DFT results

compound	symmetry	system	theory	3rd-order/2nd-order force ratio in percent for thermal displacements with classical statistics	percent 4-phonon contribution to τ⁻¹ of heat-carrying phonons	off-diagonal contribution to lattice thermal conductivity in percent
Cu3MgScSe4	P-43m, cubic	at 300 K	DFT (r2SCAN)	22	14	6
CsCr(CO3)2	R-3, rhombohedral	at 300 K	r²SCAN+U	13	14	5